DFT results

| crystal | space group | functional | remark | magnetic moment [Bohr magnetons per atom] |
|---|---|---|---|---|
| double perovskite Ba2ZnMoO6 | - | r2SCAN+U | - | 0.00 |
| MgFeCrO4 | P4122 | r2SCAN+U | - | 0.29 |
| Gd3Sc5O12 | Ia-3d | r²SCAN | the magnetic order is undecided | 0.00 |
| (NO2)2(S3O10) | Cc | r2SCAN+rVV10 | - | 0.00 |
| NaNd5Se8 | I-4 | r2SCAN+rVV10 | 4f moments left out | 0.00 |
| Li6Mg | R-3 | r2SCAN+rVV10 | - | 0.00 |
| RuCu2Zn5 | I4/mmm | r²SCAN | the magnetic order is undecided | 0.11 |
| Mg6SeS5 | C2/m | r²SCAN | - | 0.00 |
| LaCu3Ga4O12 | Im-3 | r²SCAN | - | 0.00 |
| CoIn7V8O28 | P1 | r2SCAN+U | the magnetic order is undecided | 0.00 |
| RbSc3S4 | P63/mmc | r²SCAN | - | 0.00 |
| Cu3GeS4 | I-42m | r²SCAN | - | 0.00 |
| Bi2O2(SO3) | P1 | r2SCAN+rVV10 | - | 0.00 |
| Ba24ZrMo7O48 | P1 | r²SCAN | the magnetic order is undecided | 0.03 |
| NaZnGe | P21/c | r²SCAN | - | 0.00 |
| LiIn5S8 | P-42m | r2SCAN+rVV10 | - | 0.00 |
| Ca12ThTi11(BO3)24 | P-1 | r²SCAN | - | 0.00 |
| CeZnGeO | P4/nmm | r²SCAN | - | 0.00 |
| Pt3VC32S16F48 | P-1 | r2SCAN+D4 | the magnetic order is undecided | 0.01 |
| Al2SiTe | P-4m2 | r2SCAN+rVV10 | - | 0.00 |
| Sc3CoC4 | Immm | r2SCAN+rVV10 | - | 0.00 |
| AlB2-type ThAl2 | - | LDA | - | 0.00 |
| β-ZrNCl | - | r2SCAN+D4 | - | 0.00 |
| MgGeO3 | Pbca | r²SCAN | - | 0.00 |
| BaCuGa | P-6m2 | r²SCAN | the magnetic order is undecided | 0.21 |
| Mg2NiZn3 | R-3m | r2SCAN+rVV10 | - | 0.00 |
| Li2CaGd3Ru2O12 | P1 | r²SCAN | the magnetic order is undecided | 0.00 |
| Ag3V4O12 | P1 | r²SCAN | - | 0.00 |
| Cu3Pt3S8 | R-3m | r²SCAN | - | 0.00 |
| MoNi8 | I4/mmm | r²SCAN | - | 0.20 |
| Cu2ZnSiTeSe3 | P1 | r²SCAN | - | 0.00 |
| SrGa2As2 | P63/mmc | r²SCAN | - | 0.00 |